Calculated properties

## anti-bixbyite magnesium phosphide, O_P center, site 24d at 0.27 0 0.25
DD-RSH-CAM results
transition level above valence band (+1/0): 2.07 eV
transition level below conduction band (+1/0): 0.51 eV
transition level above valence band (0/-1): 2.27 eV
transition level below conduction band (0/-1): 0.31 eV

## Rb2In2(Te4O10)(TeO3)2 (space group P-1), interstitial O
HSE06 hybrid DFT results
transition level above valence band (+2/0): 0.99 eV
transition level below conduction band (+2/0): 3.32 eV
transition level above valence band (0/-1): 1.84 eV
transition level below conduction band (0/-1): 2.47 eV
transition level above valence band (-1/-2): 2.34 eV
transition level below conduction band (-1/-2): 1.97 eV

## La3ZnAlS7 (space group P63), Mg_Al center
r²SCAN with HSE06 band edges results
transition level above valence band (+1/0): 0.46 eV
transition level below conduction band (+1/0): 2.85 eV
transition level above valence band (0/-1): 0.49 eV
transition level below conduction band (0/-1): 2.82 eV

## BaMgAsF (space group P4/nmm), Cr_Mg center
HSE06 hybrid DFT results
transition level above valence band (+2/+1): 0.06 eV
transition level below conduction band (+2/+1): 2.14 eV
transition level above valence band (+1/0): 0.55 eV
transition level below conduction band (+1/0): 1.65 eV
transition level above valence band (0/-1): 1.28 eV
transition level below conduction band (0/-1): 0.92 eV

## RbSmO2 (space group R-3m), N_O center
HSE06 hybrid DFT results
remark: 4f levels left out
transition level above valence band (0/-1): 2.36 eV
transition level below conduction band (0/-1): 2.58 eV

## BaGaF5 (space group P212121), interstitial F
HSE06 hybrid DFT results
transition level above valence band (+1/0): 1.27 eV
transition level below conduction band (+1/0): 7.27 eV
transition level above valence band (0/-1): 3.11 eV
transition level below conduction band (0/-1): 5.43 eV

## ordered Na0.5Li0.5BNH5 (space group P-1), V_B center, site 2i at 0.36 0.69 0.7
HSE06 hybrid DFT results
transition level above valence band (+1/-1): 4.12 eV
transition level below conduction band (+1/-1): 1.44 eV

## Y3CuO6 (space group P-1), F_O center, site 2i at 0.48 0.74 0.98
HSE06 hybrid DFT results
remark: further charges may be stable
transition level above valence band (+1/0): 1.21 eV
transition level below conduction band (+1/0): 1.05 eV

## Ba3Si4P6 (space group P21/m), V_P center, site 4f at 0.29 0.0 0.18
r²SCAN with HSE06 band edges results
transition level above valence band (+1/0): 1.07 eV
transition level below conduction band (+1/0): 0.01 eV

## MgSiAsP (space group I212121), Fe on Mg's site
HSE06 hybrid DFT results
transition level above valence band (+1/0): 0.07 eV
transition level below conduction band (+1/0): 1.82 eV

## AgZnInSe3 (space group Cm), F_Se center, site 2a at 0.5 0 0.27
r²SCAN+rVV10 with HSE06 band edges results
remark: further charges may be stable
transition level above valence band (+1/-1): 0.85 eV
transition level below conduction band (+1/-1): 0.10 eV

## C15H15NO8 (space group P-1), V_N center
r²SCAN+rVV10 with HSE06 band edges results
transition level above valence band (0/-1): 2.92 eV
transition level below conduction band (0/-1): 0.35 eV

## MoFe2P12 (space group Pbcn), O_P center, site 8d at 0.09 0.44 0.36
HSE06 hybrid DFT results
transition level above valence band (+1/0): 0.50 eV
transition level below conduction band (+1/0): 0.14 eV

## Al5C3N (space group P63mc), O_N center
HSE06 hybrid DFT results
transition level above valence band (+1/0): 1.60 eV
transition level below conduction band (+1/0): 0.03 eV

## calcium diselenite (space group Pbca), Y_Ca center
r²SCAN with HSE06 band edges results
transition level above valence band (+1/0): 2.62 eV
transition level below conduction band (+1/0): 2.28 eV

## KSrCoH6 (space group F-43m), Ho_Sr center
HSE06 hybrid DFT results
remark: further charges may be stable; 4f levels left out
transition level above valence band (+1/0): 3.97 eV
transition level below conduction band (+1/0): 0.40 eV